Simulation summary

* NbFeAs (space group P$\bar{6}$2m, #189): WC (remark: not the ground state) magnetic moment per atom 0.16 μ_B/atom
* rock-salt SiC (space group Fm-3m): r2SCAN meta-GGA electronic density of states near the Fermi level (within about 0.2 eV) 0.111 states/eV per atom, energy relative to the R3m phase 823.9 meV/atom
* ordered Hf$_{0.2}$Zr$_{0.8}$N (space group I4/mmm, #139), biaxially strained by +0.75% in the (110) plane: r2SCAN meta-GGA electronic density of states near the Fermi level (within about 0.2 eV) 0.321 states/eV per atom, energy difference ΔE with respect to the unstrained lattice 2.428 meV/atom, mean in-plane stress σ$_{∥}$ (positive = tensile) 4.541 GPa
* Ta$_{4}$CuAgGa$_{2}$ (space group Pm, #6): GGA-PBEsol cell volume per atom 16.3 Å^3/atom
* MnFe$_{4}$Pd$_{2}$Ni (space group P4/mmm, #123), [100] axis strained uniaxially by -1.2%: GGA-PBEsol reflectance (589 nm) 64.42 %, refractive index at 589 nm 2.967, optical constant k at λ = 589 nm 4.198, refractive index at 193 nm 1.064, optical constant k at λ = 193 nm 1.917
* CuAuInAlTe$_{4}$ (space group I$\bar{4}$, #82), biaxially strained by +1.6% in the (110) plane: r2SCAN meta-GGA cell volume per atom 30.7 Å^3/atom
* Ge3Se4 (space group C2/m), -1.6% biaxial strain in the (010) plane: GGA-PBEsol cell volume per atom 21.9 Å^3/atom
* Cd3Be2Se5 (space group Imm2): r2SCAN meta-GGA bulk modulus K 61 GPa